Within r²SCAN+rVV10//rev-vdW-DF2, the transfer of one oxygen atom from N₂O* to the surface, leaving N₂*, on Rh(111) initially covered with 1.9 EtCp groups/nm² (1.57 nm² cell) (remark: the same calculation in rev-vdW-DF2 missed its lab check on clean surfaces' barriers; no saddle was found on the path; the slab's lower magnetic state isn't used; the clean surface's cell may differ in width) is found to have an E_top − E_top(clean surface) for the proposed reaction path, both vs. gas phase of -0.51 eV. Within rev-vdW-DF2, the reaction SiH3N(CH3)2* → SiH2N(CH3)2* + H* on Si-terminated CoSi2(111) precovered with 5.4 Co per nm² (1.12 nm² cell) (remark: this method missed its lab check on clean surfaces' barriers; the clean surface was searched harder than the layer; no saddle was found on the path; it binds differently on the clean surface; the clean surface's value is doubtful) is found to have an E_top − E_top(clean surface) for the proposed reaction path, both vs. gas phase of -2.39 eV. the reaction Ni(iPr-dad)2* → Ni(iPr-dad)* + iPr-dad* on Al/Ni-terminated NiAl(110) precovered with 12.2 Al per nm² (1.64 nm² cell, iPr-dad: 1,4-diisopropyl-1,4-diazabutadiene) was studied in r²SCAN+rVV10//rev-vdW-DF2 (remark: the same calculation in rev-vdW-DF2 missed its lab check on clean surfaces' barriers; the barrier may be too high, as the path starts above the reactants' lowest state; no saddle was found on the path; it binds differently on the clean surface; the clean surface's value is doubtful), where its E_top − E_top(clean surface) for the proposed reaction path, both vs. gas phase equals 0.95 eV. Ni(PF₃)₄* → Ni(PF₃)₃* + PF₃* on N(CH₃)₂-precovered (2.6 nm⁻²) Ni/Si-terminated NiSi(111) (1.54 nm² cell) was studied in optB88-vdW//rev-vdW-DF2 (remark: the same calculation in rev-vdW-DF2 missed its lab check on clean surfaces' barriers; the clean surface was searched harder than the layer; no saddle was found on the path), where its E_top − E_top(clean surface) for the proposed reaction path, both vs. gas phase equals 0.05 eV.